First-principles data

ScCp3 adsorbed on Sc/Si-terminated ScSi(010) (axes c < a < b); rev-vdW-DF2; closest C(ads)–Sc(surf) contact: 2.54 Å; closest H(ads)–Sc(surf) contact: 2.25 Å; maximum Sc-C bond length within the adsorbate: 2.69 Å; d_max(C-C) within the adsorbate: 1.45 Å